First-principles data

Calculations on I loss from adsorbed SiH2I2 to give SiH2I* and I* on the Ni/Si termination of NiSi(111) after preadsorption of 8.6 CO/nm² (surface cell area 1.16 nm²) with harmonic transition-state theory on r2SCAN+rVV10//rev-vdW-DF2 (remark: the same calculation in rev-vdW-DF2 missed its lab check on clean surfaces' barriers; the surface itself rearranges; it may split as it lands; the layer rearranges into a higher form than its reference, and a lower one may exist) yield a log₁₀ of the forward rate constant kf (s⁻¹) at 200 °C of -13.9, a log₁₀ of the forward rate constant kf (s⁻¹) at 300 °C of -9.3 and a log₁₀ of the forward rate constant kf (s⁻¹) at 400 °C of -6.1.
With r2SCAN+rVV10, we obtain for the etch step (*N)2Si(OH)2 + H2O(g) → (*N)Si(OH)3 + *NH (H2O breaking the Si-N back bond, with a neighbouring group of the surface as the proton's relay; once the site has reacted with 1 H2O) on Si3N4 (amorphous, surface NH2: 4.3 nm⁻², surface NH: 4.3 nm⁻²) (site: Si, initial bonds: O 1.65 Å, O 1.66 Å, N 1.74 Å, N 1.74 Å, bond broken: 1.74 Å, cell area: 1.16 nm²) (remark: its edge-sharing tetrahedra may be unusually reactive; one patch of a glass that a learned potential made; one site of one small amorphous model; the surface is metastable, as it has a lower form) a zero-point energy correction to the reaction energy relative to the separated reactants of 0.11 eV.
Calculations on the F-43m GaP host with beryllium incorporated at 1.56% of the gallium lattice positions (3.9×10²⁰ cm⁻³) (periodic dopants in the neutral charge state, lattice vectors of the r2SCAN-relaxed undoped host, spin-orbit effects omitted) with r2SCAN (remark: the same calculation in HSE06 missed its lab check) yield a theoretical Eg(doped) − Eg(undoped), taken between host-like band edges of -0.003 eV.
Calculations on the B_Si-C_i complex in 4H-silicon carbide (lowest-energy configuration for each charge state) with r2SCAN (remark: not checked against measurements) yield a minimum principal component of the elastic dipole tensor for q = 0 (positive = expansive) of -5.9 eV, a median of the three elastic dipole tensor eigenvalues for the defect with charge 0 (positive when the crystal tends to expand) of -4.1 eV and an elastic dipole tensor, max. principal value (q = 0, > 0 for expansion) of 22.5 eV.